Calculated properties

the reaction Al(CH3CH(CH2)CH3)3I* → Al(CH3CH(CH2)CH3)2I* + CH3CH(CH2)CH3* on Al-terminated θ-CuAl2(001) was studied in harmonic transition-state theory on optB88-vdW//rev-vdW-DF2 (remark: the same calculation in rev-vdW-DF2 missed its lab check on barriers; only an estimate, as no saddle converged), where its base-10 logarithm of the forward reaction rate constant in s⁻¹ at 200 °C equals 9.5, its base-10 logarithm of the forward reaction rate constant in s⁻¹ at 300 °C equals 10.1, its base-10 logarithm of the forward reaction rate constant in s⁻¹ at 400 °C equals 10.6 and its log10 kb (s⁻¹ per site, unit coverages) at 300 °C equals 5.7.